Simulation summary

formula & system & theory & remark & energy barrier measured from the adsorbed state [eV] \\
\hline
α-cristobalite SiO$_2$(101) surface with a single-silanol density of 4.9 nm⁻² & reaction O-AlMe(OiPr)* + OH → O-Al(OH)(OiPr)* + Me (ligand's substitution by a radical; following O-H* + AlMe2(OiPr) → O-AlMe(OiPr)* + CH4; the grafted Al is bonded to one O and one OH of the surface), 1.63 nm² surface cell & HSE06-D3(BJ)//r2SCAN+rVV10 & not checked against measurements; a barrierless path may exist; an electron probably moves on adsorption; the saddle may be that of another motion; the surface has already gained unpaired spins & 0.40 \\